First-principles data

HSE06 on r²SCAN geometries gives an O atom (bonded to 1 Ga and 2 Zn; 2.36 Å from the defect) at interstitial H (charge +1; as a hydroxyl; nearest metals Zn at 2.6 Å, In at 2.6 Å, In at 2.7 Å, Zn at 2.9 Å and Zn at 3.1 Å) in low-density a-InGaZnO4 model with ρ = 5.24 g·cm⁻³ (remark: such values missed their lab check; a learned potential made the glass) a nuclear quadrupole coupling constant C_Q of ¹⁷O of 5.02 MHz.